We ran DD-RSH-CAM on Li at the B position in boron nitride (BN) (No. 216) and found that its ZPL of the conduction-band-to-defect transition (initial charge state -1) is 4.37 eV, its relaxation energy E<sub>rel</sub> (electron capture, initial charge -1) is 0.62 eV, its mean phonon energy E<sub>ph</sub> for capture of an electron by the -1 charge state is 136 meV, its lower bound on the Huang–Rhys factor S for electron capture in charge state -1 is 4.6, its classical electron capture barrier for charge state -1 is 5.69 eV and its luminescence band maximum for radiative capture of an electron by the defect with charge -1 is 3.75 eV.
When a Ga atom (bonded to 4 O; 2.41 Å from the defect) at an O vacancy holding one H (charge -1; as H on metal; the missing O was bonded to 3 Ga; nearest metals Ga at 1.4 Å, Ga at 1.9 Å, Ga at 2.0 Å, Ga at 3.2 Å and Ga at 3.5 Å) in amorphous In-Ga mixed oxide with a molar In-to-Ga ratio of 1:5 is calculated with r²SCAN (remark: such values missed their lab check; a learned potential made the glass; metals trap two of the electrons, and in HSE06 such forms are almost never as stable as charge +1; the sign means little, as η is near 1), the C_Q (e²qQ/h) of ⁷¹Ga is -12.9 MHz and the EFG tensor asymmetry is 0.90.
When the aqueous cleavage of the Hf-O bond of Hf(OH)<sub>3</sub>-OZr(OH)<sub>3</sub> (a cluster model of doped or mixed HfO<sub>2</sub>) by HF (3 extra explicit H2O, [etchant] = 1 M, incoming ligand coordinates to the metal first) is calculated with LC-ωPBE-D3(BJ)/SMD//B3LYP-D4 (remark: this method missed its lab check; includes the metal's uptake of water; the metal may hold too few waters; forms with a further bridge, which can be much lower, were left out), the G(TS2) − G(separated reactants) for the Hf–O bond-breaking step at 25 °C is -83.8 kJ/mol and the ΔG<sub>PC</sub> relative to isolated reactants (T = 25 °C) is -102.8 kJ/mol.
When Tc at the Al position in wurtzite aluminum nitride (M<sub>tot</sub> = 1 μ_B at q = +1, M<sub>tot</sub> = 0 μ_B at q = 0) is calculated with r²SCAN, the total mass-weighted distortion ΔQ (+1/0) is 1.44 amu^½ Å and the maximum ionic displacement between the +1 and 0 charge states is 0.12 angstrom.
When the reaction Ti(NMe2)3* → Ti(NMe2)2* + NMe2* (further dissociation; following Ti(NMe2)4 → Ti(NMe2)3* + NMe2*; the grafted Ti is bonded to four Mo of the surface) on clean Mo(110) (surface cell area 1.12 nm²) is calculated with RPBE//r2SCAN+rVV10 (remark: not checked against measurements), the energy of reaction is 0.40 eV.
When the reaction 1/2 [RuCl2(CO)3]2(g) + 3 [Al(CH3)2Cl]2(g) → RuAl2(s) + 4 Al(CH3)Cl2(g) + 3 CO(g) + 8 CH3(g) is calculated with CCSD(T) with measured sublimation enthalpies and rev-vdW-DF2's formation energy of the solid, the 298 K reaction enthalpy is 15.78 eV.
We ran r2SCAN+rVV10 on rev-vdW-DF2 geometries on an ordered monolayer of the thiol C12H26S (R-SH → RS* + ½ H2, R = dodecyl) on bare Nb(110) (remark: this kind of calculation missed its lab check) and found that its packing density with the lowest energy per molecule among 3.72, 4.34 and 5.21 is 4.34 molecules/nm².
When the Au interstitial in rhombohedral yttrium oxyfluoride is calculated with DD-RSH-CAM (remark: this charge state isn't settled), the nearest-neighbour Au–O distance, charge state +5 is 2.01 angstrom, the nearest-neighbour Au–O distance, charge state +3 is 2.00 angstrom and the nearest-neighbour Au–O distance, charge state +1 is 2.06 angstrom.
When Zn substituting for S in free-standing monolayer 2H-WS<sub>2</sub> is calculated with r2SCAN+rVV10 (remark: not checked against measurements), the formation energy for q = 0, from elemental hcp Zn and α-S is 4.18 eV.
When the reaction O-H* + O-La(OH)2* → (O)2La(OH)* + H2O (condensation; following O-H* + LaCp3 → O-La(C5H5)2* + CpH and then O-La(C5H5)2* + H2O → O-La(C5H5)(OH)* + CpH and then O-La(C5H5)(OH)* + H2O → O-La(OH)2* + CpH; the grafted La is bonded to one O and two OH of the surface) on hydroxylated hexagonal La2O3(0001), with 10.0 OH per nm² (1.20 nm² cell) is calculated with ωB97M-V//r2SCAN+rVV10 (remark: not checked against measurements), the ΔE‡ is 0.78 eV, the reverse activation energy from the adsorbed products is 0.03 eV and the ΔE‡_overall, largest rise from any state to a subsequent one, desorption step included is 1.76 eV.
We ran RPBE//r2SCAN+rVV10 on the etch step (*N)2SiF2 + HCl(g) + NH3(g) → (*N)SiClF2 + *NH + NH3(g) (HCl breaking the Si-N back bond, with NH3 as the proton's relay; once the site has reacted with 1 HF; the site also has a dative bond to *NH2) on β-Si3N4(0001) with 6.0 NH2 and 6.0 NH per nm² (1.50 nm² cell) (remark: not checked against measurements; a proton is already shared or passed in the adsorbed state) and found that its pre-reaction coadsorption energy of the two molecules (negative values indicate binding) is -0.73 eV.
We ran DD-PBE0 + transition-state theory with r2SCAN prefactors on amorphous InGaZnO<sub>4</sub> containing an H_i defect (simulation cell of 168 atoms, sample ID 6) (remark: a learned potential made the glass; the activation energy is too high, to judge by measurements) and found that its log₁₀(D / cm² s⁻¹) in charge state +1 at 100 °C is -19.2, its log₁₀(D / cm² s⁻¹) in charge state +1 at 200 °C is -15.5, its log₁₀(D / cm² s⁻¹) in charge state +1 at 300 °C is -13.0 and its log₁₀(D / cm² s⁻¹) in charge state +1 at 400 °C is -11.3.
When a Hf atom (bonded to 1 H at 1.80 Å and 5 O at 2.04 to 2.27 Å; bonded to the added H; 1.0 Å into the amorphous Hf0.5Zr0.5O2 from the interface) at interstitial H (charge -1; 0.5 Å into the amorphous SiO2 from the interface) in a stack of bilayer of a-Hf<sub>0.5</sub>Zr<sub>0.5</sub>O<sub>2</sub> on top of a-SiO<sub>2</sub> is calculated with HSE06 ΔSCF (remark: atoms' shifts narrowly missed their lab check; one small model of the interface; includes a wider rearrangement of the stack; the frozen core made Hf's shifts 21% too large in test molecules), the Hf 4f binding energy shift with respect to the same atom without the defect is -0.34 eV.
When gaseous AlMe2(NHMe) (name: dimethyl(methylamido)aluminium) is calculated with binary-encounter-Bethe (BEB) theory on G0W0 levels//ωB97X-D3(BJ) (remark: not checked against measurements), the electron energy at the ionization cross section maximum is 69 eV.
We ran rev-vdW-DF2//r2SCAN+rVV10 on atomic N on fluorinated rutile-type GeO<sub>2</sub>(110) bearing 5.6 atop and 5.6 bridge-bonded F per nm² (0.93 adsorbates per nm²) (remark: not checked against measurements; depends on the slab's thickness; at best metastable, as a reacted form is lower in r2SCAN+rVV10) and found that its electronic adsorption energy ΔE<sub>ads</sub>, exothermic negative is -0.08 eV and its E(adsorbate/surface) − E(surface) − ½E(N<sub>2</sub>) is 5.08 eV.
When a surface Hf atom (bonded to 6 O, and to Cl of the adsorbate; 1.9 Å below the adsorbate-free surface's top heavy atom; one of 2 alike) beside intact adsorbed PCl3 on hydroxylated monoclinic HfO2(-111), with 2.3 terminal OH and 2.3 bridging OH per nm² (coverage 0.76 per nm²) is calculated with r2SCAN ΔSCF on r2SCAN+rVV10 geometries (remark: its lab check passed, but had no case like this; its calibration, in a metal, may not carry over; at best metastable, as a reacted form is lower; less sure for a transition metal in a compound), the Hf 4f7/2 BE (vs. E<sub>vac</sub> of the adsorbate-free surface, one-point calibration to experiment) is 21.48 eV.
We ran DD-PBE0 on HSE06 geometries on the Cl-Ta pair (Cl<sub>O</sub>–Ta<sub>Zr</sub>) in m-zirconia (charge -1, spin 1/2, on the O site with 3 Zr at a mean 2.09 Å, about C1 symmetry, nucleus: Cl with 1 Ta at 2.39 Å, 2 Zr at 2.45 to 2.60 Å and 3 O at 2.62 to 2.73 Å, part of the defect, 2.39 Å from the atom with the most spin) (remark: this charge is never the stable one; the isotropic part lacks core polarization) and found that its ³⁵Cl isotropic hyperfine coupling constant is 0.10 MHz and its anisotropic ³⁵Cl hyperfine parameter b (A∥ = a + 2b) is -0.86 MHz.
We ran PBEsol on diffusion of the N vacancy along the Σ5 (001) twist grain boundary in rock-salt TiN (remark: not checked against measurements) and found that its migration energy barrier in the [310] direction is 1.81 eV, its migration energy barrier in the [-130] direction is 1.81 eV, its migration barrier along the easiest direction, referenced to bulk is -1.91 eV and its migration barrier in the easiest direction minus the bulk's, plus the segregation energy is -2.96 eV.
When Ca at the C position in 3C-silicon carbide (No. 216) (q = +2, with off-site relaxation of the calcium atom) is calculated with HSE06 (partly with r2SCAN force constants) + T-matrix (remark: not checked against measurements; the defect's scattering is probably a little low; a charged defect's resonance can depend on the cell's size; from a small supercell, whose images affect the defect strongly), the lowest phonon scattering resonance frequency (sharp or broad) from phase-shift analysis is 3.7 THz.
We ran LAK on r2SCAN geometries on an In atom (bonded to 6 O; 3.86 Å from the defect) at interstitial H (charge -1; as H on metal; nearest metals In at 1.8 Å, In at 2.8 Å, Zn at 2.9 Å, Ga at 3.2 Å and In at 3.2 Å) in In-Ga-Zn oxide (amorphous, 10:1:1 metal atomic ratio) (remark: such values missed their lab check, which had only other elements; a learned potential made the glass; usually not the lowest form at this charge; includes a lasting rearrangement of the glass; the sign means little, as η is near 1) and found that its ¹¹⁵In quadrupole coupling C_Q (eQV_zz/h) is -212 MHz.
When an O atom (bonded to 3 In and 1 Ga; 3.52 Å from the defect) at interstitial H (charge +1; as a hydroxyl; nearest metals Ga at 2.4 Å, Ga at 2.6 Å, Ga at 2.8 Å, In at 3.1 Å and Zn at 3.1 Å) in In-Ga-Zn oxide (amorphous, 2:1:1 metal atomic ratio) is calculated with LAK on r2SCAN geometries (remark: such values missed their lab check; a learned potential made the glass), the ¹⁷O quadrupole coupling C_Q (eQV_zz/h) is -2.59 MHz.
When the elementary step Si<sub>2</sub>Cl<sub>6</sub>* → SiCl<sub>2</sub>SiCl<sub>3</sub>* + Cl* on tetragonal MoSi<sub>2</sub>(112) (Si termination) with N(CH<sub>3</sub>)<sub>2</sub> pre-adsorbed at 3.2 per nm² (1.24 nm² surface supercell) is calculated with harmonic transition-state theory on r2SCAN+rVV10//rev-vdW-DF2 (remark: the same calculation in rev-vdW-DF2 missed its lab check on clean surfaces' barriers; the barrier may be too low, as DFT didn't follow the whole path; may be too fast, as any rise to the separated fragments isn't counted), the base-10 logarithm of the forward reaction rate constant in s⁻¹ at 200 °C is 2.4, the base-10 logarithm of the forward reaction rate constant in s⁻¹ at 300 °C is 4.3, the base-10 logarithm of the forward reaction rate constant in s⁻¹ at 400 °C is 5.7 and the log10 γ (reaction probability per gas-phase collision with the surface, no blocking by the layer, 300 °C) is -7.7.
We ran r2SCAN ΔSCF on r2SCAN+rVV10 geometries on a C atom (bonded to 3 H and O; one of 3 alike) of intact adsorbed SiMe(OMe)3 on clean Cu(111) (adsorbate coverage of 1.14 per nm²) (remark: not checked against measurements) and found that its core-level C 1s binding-energy shift (relative to C bonded to 3 H and O in gaseous SiMe(OMe)3, after adding the adsorbate-free surface's work function) is -0.64 eV, its initial-state part of the C 1s shift (relative to C bonded to 3 H and O in gaseous SiMe(OMe)3, after adding the adsorbate-free surface's work function) is 1.62 eV and its final-state (screening) part of the C 1s shift (relative to C bonded to 3 H and O in gaseous SiMe(OMe)3, after adding the adsorbate-free surface's work function) is -2.26 eV.
We ran rev-vdW-DF2 on loss of N(CH<sub>3</sub>)<sub>2</sub> from Al(N(CH<sub>3</sub>)<sub>2</sub>)2(EtCp)* to give Al(N(CH<sub>3</sub>)<sub>2</sub>)(EtCp)* and N(CH<sub>3</sub>)<sub>2</sub>* on the Al termination of NiAl(100) (remark: this method missed its lab check; an adsorbate's ring lies on the surface, and has nearly left its metal) and found that its energy barrier for the surface reaction from the adsorbed initial state is 0.84 eV.